When vanadium cobalt nickel silicide (VCoNiSi$_{3}$) (space group R3m) is calculated with r2SCAN meta-GGA, the formation energy is -0.42 eV/atom.